DFT results

| Formula | Space group | Case | Functional | Remark | Result |
|---|---|---|---|---|---|
| breakdown of SiH<sub>3</sub>SiH already adsorbed on Ni/Si-terminated NiSi(111) into SiH<sub>3</sub>* and SiH* | - | - | RPBE//rev-vdW-DF2 | the surface itself rearranges | barrier height from the adsorbed reactant to the transition state 0.39 eV |
| clean Mo(110) surface | - | reaction Hhfac → hfac* + H* (by O-H scission; Hhfac = hexafluoroacetylacetone (enol)), 1.12 nm² cell | rev-vdW-DF2//r2SCAN+rVV10 | not checked against measurements | annealed-surface reaction energy, separated reactants to adsorbed products -4.47 eV |
| isolated slab with 8 metal-atom layers built from bulk P42/nmc ZrO<sub>2</sub> in the (112) orientation | - | indexed on a 3.6 × 3.6 × 5.2 Å cell, with 1 × (O replaced by NH) on each face per 37 Å² cell | r2SCAN+rVV10 | not checked against measurements; it may have no barrier to the lower form; only metastable | interlayer spacing between cation layers 1 and 2 (numbered from the surface, averaged over both faces) 1.556 Å; interlayer spacing between cation layers 2 and 3 (numbered from the surface, averaged over both faces) 1.956 Å; interlayer spacing between cation layers 3 and 4 (numbered from the surface, averaged over both faces) 1.784 Å; interlayer spacing between cation layers 4 and 5 (numbered from the surface, averaged over both faces) 1.826 Å |
| an isolated pair of neutral Cs and Os atoms | - | lowest electronic state found, classical scattering by the repulsive part of the potential, by centre-of-mass energy | scalar-relativistic MP2 | not checked against measurements | transport cross section at 100 eV 5.76 Å² |
| TiN(100) (clean surface) | - | tricarbonyl(trimethylenemethane)ruthenium adsorbed on a full inhibitor layer of 1,2,4-triazole (bound by triazole → C2H2N3* + ½ H2; 5.6 per nm²), 1.78 nm² cell | transition-state theory on rev-vdW-DF2//r2SCAN+rVV10 | not checked against measurements; with estimated vibrations | decadic logarithm of the molecular desorption rate constant in s⁻¹ at 150 °C 12.4 |
| Si(100)-(2×1) with one NH<sub>2</sub> and one H coadsorbed on each dimer in a non-alternating arrangement along the row | - | surface N atom (bonded to 2 H, and to Si of the adsorbate; donating an H bond to Cl, donating an H bond to N; 1.4 Å above the adsorbate-free surface's top heavy atom) beside reacted SiH2Cl2 (split into ClH4NSi (with NH2 from the slab, with no bond to the surface) and Cl (on Si)), coverage 0.85 per nm² | HSE06 ΔSCF on r2SCAN+rVV10 geometries | its lab check passed, but had no case like this; other products may be lower | N 1s binding energy (referenced to the vacuum level of the adsorbate-free surface, calibrated to one measured line) 402.74 eV |
| the gas-phase reaction Si(NMe2)3(OEt) → SiH(NMe2)3 + MeCHO | - | - | ωB97M(2)//PBE0-D3(BJ) | not checked against measurements | single-step barrier height in enthalpy at 298 K 298.1 kJ/mol |
| HfCl<sub>3</sub> + OH dissociation channel of the isolated HfCl<sub>3</sub>(OH) molecule | - | - | ωB97M-V//ωB97X-D3(BJ) | not checked against measurements | bond dissociation energy at 0 K 5.78 eV |
| amorphous In-Ga-Zn-O (In:Ga:Zn = 1:4:1) | - | O atom (bonded to 2 In and 2 Ga at 1.89 to 2.21 Å), defect-free, quenched sample 2 | DFT-r2SCAN | such values missed their lab check; a learned potential made the glass | ¹⁷O C_Q 2.04 MHz; EFG asymmetry parameter η 0.43 |
| reaction Ru(hfac)* → Ru* + hfac* on Ru(0001) | - | hfac: hexafluoroacetylacetonate | rev-vdW-DF2 | this method puts whole depositions too far uphill | surface reaction energy ΔE, each adsorbate in its own cell -0.15 eV |
| clean, distorted cubic TaN(100) surface | - | surface N atom (bonded to 4 Ta, and to C of the adsorbate; 0.3 Å above the adsorbate-free surface's top heavy atom) beside intact adsorbed acetic acid, coverage 0.65 per nm² | r2SCAN ΔSCF on r2SCAN+rVV10 geometries | its lab check passed, but had no case like this; the thin slab distorts; the surface is metastable, as it has a lower form; the slab is probably too thin, so it may be 0.4 eV off; at best metastable, as a reacted form is lower | N 1s BE (vs. E<sub>F</sub>, one-point calibration to experiment) 398.46 eV; nitrogen 1s core-electron binding energy shift (ΔCEBE) from the same level in the substrate 0.04 eV; N 1s CLS in the initial-state approximation, relative to the substrate peak -0.36 eV; final-state (screening) contribution to the N 1s binding energy shift from the substrate line 0.40 eV |
| the reaction SiFI* → SiF* + I* on Si-terminated CoSi2(111) | - | - | harmonic transition-state theory on r2SCAN+rVV10//rev-vdW-DF2 | the same calculation in rev-vdW-DF2 missed its lab check on barriers | log₁₀ of the forward rate constant k<sub>f</sub> (s⁻¹) at 200 °C 9.9; log₁₀ of the forward rate constant k<sub>f</sub> (s⁻¹) at 300 °C 10.4; log₁₀ of the forward rate constant k<sub>f</sub> (s⁻¹) at 400 °C 10.8; log₁₀(k_−1/s⁻¹), reverse step, per site with θ = 1 for each reacting adsorbate, T = 300 °C 5.0 |
| amorphous InGaZnO4 of low density (5.53 g/cm³) | - | Ga atom (bonded to 5 O; 3.92 Å from the defect) at an O vacancy holding one H (charge +1; as H on metal; the missing O was bonded to 3 In and 1 Ga; nearest metals Ga at 1.9 Å, In at 2.2 Å, In at 2.4 Å, In at 2.6 Å and Zn at 3.3 Å) | HSE06 on r2SCAN geometries | such values missed their lab check; a learned potential made the glass; includes a lasting rearrangement of the glass | C_Q(⁷¹Ga) 15.1 MHz |
| α-cristobalite SiO2(101) with 4.9 single silanols per nm² | - | band of the Si-O stretch of O bonded to Hf and Si (one mode per cell) at the reacting site after the step O-H* + Hf(OMe)4 → O-Hf(OMe)3* + MeOH, 1.6 nm² cell | rev-vdW-DF2 | the product may have lower forms | average bond length for the stretching mode 1.615 Å |
| Cu(111) surface reaction cyclo[CH<sub>2</sub>CH<sub>2</sub>CH<sub>2</sub>CHCHCH]* → 1,3-cyclohexadiene* + H* | - | chd: 1,3-cyclohexadiene | harmonic transition-state theory on r2SCAN+rVV10//rev-vdW-DF2 | the same calculation in rev-vdW-DF2 missed its lab check on barriers | log₁₀ of the forward rate constant k<sub>f</sub> (s⁻¹) at 200 °C 5.9; log₁₀ of the forward rate constant k<sub>f</sub> (s⁻¹) at 300 °C 7.2; log₁₀ of the forward rate constant k<sub>f</sub> (s⁻¹) at 400 °C 8.2; log₁₀(k_−1/s⁻¹), reverse step, per site with θ = 1 for each reacting adsorbate, T = 300 °C 7.8 |
| the gas-phase reaction PtCp2 → PtCp + Cp | - | - | a collision-limit estimate on ωB97M(2)//PBE0-D3(BJ) | not checked against measurements | maximum possible log10 k∞ at 200 °C, k∞ in s⁻¹ -19.8; maximum possible log10 k∞ at 300 °C, k∞ in s⁻¹ -12.7; maximum possible log10 k∞ at 400 °C, k∞ in s⁻¹ -7.7 |
| gaseous HfF4(py)⁻ | - | doublet, anion of: tetrafluoro(pyridine)hafnium | ωB97X-D3(BJ) | - | ∠(F–Hf–N)_max 121 degrees |
| splitting of surface-bound BH into adsorbed boron and hydrogen atoms on Co(0001) | - | - | rev-vdW-DF2 | - | d<sub>TS</sub>(B-H), breaking bond 1.92 Å; absolute value of the transition-state imaginary frequency, frozen slab 663 1/cm; net adsorbate charge at the transition state from Bader analysis -0.12 e; ZPE correction to the forward barrier -0.07 eV |
| antipolar o-HfO<sub>2</sub> (100) film (Pbca, freestanding, 2 cation layers thick) | - | indexed on a 10.0 × 5.2 × 5.0 Å cell, bare | HSE06 on r2SCAN+rVV10 geometries | not checked against measurements; the k-mesh can miss a band edge | E<sub>ea</sub> relative to the bulk conduction-band edge (mean of both sides) 2.22 eV |
| C49 hafnium disilicide | Cmcm, no. 63 | r2SCAN structure, axes c < a < b | DFT-PBEsol | - | average carrier speed at the Fermi level 6.69 ×10⁵ m/s |
| additional O atom in a-Ir<sub>45</sub>Ta<sub>55</sub> | - | mean over cells, at the most stable site | DFT-r2SCAN | a learned potential made the glass | distance from O to the nearest host atom 2.05 Å; coordination number of O 4.3 |
| MoRhP | Pnma, no. 62 | r2SCAN structure, axes b < a < c | DFT-r2SCAN | - | average carrier speed at the Fermi level 3.09 ×10⁵ m/s |
| HZO (HfZrO<sub>4</sub>) | Pc, no. 7 | Al on the Hf site next to an O vacancy defect, polar orthorhombic phase, Hf and Zr in alternate (001) planes, charge +1, on the O site with 2 Hf at 2.04 to 2.13 Å and 1 Zr at 2.17 Å, atom: Zr with 6 O at 2.01 to 2.18 Å, 2.4 Å from the defect | r2SCAN ΔSCF | such values missed their lab check, which had only other elements | Zr 3d core-level binding energy shift from the defect-free crystal 0.19 eV; Zr 3d BE shift due to initial-state effects, relative to the perfect lattice 0.18 eV; final-state relaxation contribution to the Zr 3d BE shift from the perfect-lattice value 0.01 eV |
| beta-silicon nitride | P6<sub>3</sub>/m, no. 176 | C on the N site next to P on the Si site, charge -1, spin 1/2, on the N site with 3 Si at a mean 1.74 Å, about Cs symmetry, nucleus: C with 1 P at 1.71 Å and 2 Si at 1.78 Å, part of the defect, 1.71 Å from the atom with the most spin | r2SCAN on HSE06 geometries | this charge is never the stable one | ∫(ρ↑ − ρ↓) dV over the atom's Voronoi cell 0.017 electrons |